Simulation summary

Calculations on Eu3Cu2Se4 (space group P-1) with HSE06 yield a density of 6.39 g/cm³.

With r²SCAN+U, we obtain for BeNiAlO4 (space group Pnma) a net magnetization of 0.1 μ_B/atom.

Calculations on SrCaAlNbO6 (space group R3) with r2SCAN yield a mean atomic volume of 11 Å³/atom.

With r²SCAN+rVV10, we obtain for Tl2Sn2S3 (11-1) (space group C2/c) a surface formation energy of 0.4 J/m2.

Calculations on Nb3Cr2In (space group Pm) with r2SCAN yield a max. atomic moment of 2.84 Bohr magnetons, a magnetisation μ0M of 0.00 T and a modulus of the electron spin polarization P(EF) of 0.00 %.

Calculations on Hf3MoN6 (space group P-62m) with r2SCAN yield a mean atomic volume of 15 Å³/atom.

With r²SCAN+rVV10, we obtain for YRhOsS5 (space group C2/m) an enthalpy of formation of -1.1 eV/atom.

Calculations on Cu5In3 (space group Pm) with r2SCAN yield a shear modulus μ of 31.1 GPa and a Young's modulus E of 82.9 GPa.